Simulation summary

Calculations on Sr2TiAlO6 in No. 225 with rSCAN yield a mean density of states in a window of roughly ±0.2 eV centred on E_F of 0.435 states/eV per atom. Calculations on CaIrB in P-6m2 with PET-OMat-S (machine-learned potential) (remark: without LO-TO splitting) yield a top zone-centre optical mode of 641 cm⁻¹.